Simulation summary

PBEsol ΔSCF on r2SCAN+rVV10 geometries gives an O atom (bonded to C and Si, and to Ir of the surface) of intact adsorbed SiMe3(OMe) on pristine Ir(111) (at a coverage of 0.98/nm²) (remark: not checked against measurements) a core-level O 1s binding-energy shift (relative to O bonded to C and Si in gaseous SiMe3(OMe), after adding the adsorbate-free surface's work function) of -0.10 eV.
DFT-r2SCAN predicts that an O atom (bonded to 2 In and 1 Ga; 3.23 Å from the defect) at interstitial H (charge +1; as a hydroxyl; nearest metals In at 2.4 Å, In at 2.8 Å, Zn at 2.8 Å, In at 2.8 Å and In at 2.9 Å) in In-Ga-Zn oxide (amorphous, 3:1:1 metal atomic ratio) (remark: such values missed their lab check; a learned potential made the glass) has a quadrupole coupling C_Q of ¹⁷O of 5.35 MHz and a field-gradient asymmetry η of 0.56.
DFT-HSE06 predicts that an O vacancy near the interface of HfO2/SiO2 on Si0.5Ge0.5(001) strained to Si (0.1 Å into the amorphous SiO2 from interface 1, the upper (001) face of Si0.5Ge0.5 against SiO2, at a site bonded to 2 Si) (remark: one site in one model) has a net spin moment (charge state 0) of 0.00 μB and a shortest distance across the vacancy, Si-Si (charge state 0) of 2.48 Å.
r2SCAN+rVV10 gives the ligand transfer F* + SiCl4 → Cl* + SiFCl3, which hands Cl to a top Zn atom (originally bonded to 4 F and 1 O; already with 1 Cl in place of as many F) on fluorinated wurtzite ZnO(10-10), with 11.9 F per nm² (1.34 nm² cell) (remark: the surface is metastable, as it has a lower form) a Bader charge of the reacting Zn atom at the transition state of 1.37 e, a Bader charge of the reacting F atom at the transition state of -0.84 e, a Bader charge of the reacting Si atom at the transition state of 3.03 e and a Bader charge of the reacting Cl atom at the transition state of -0.70 e.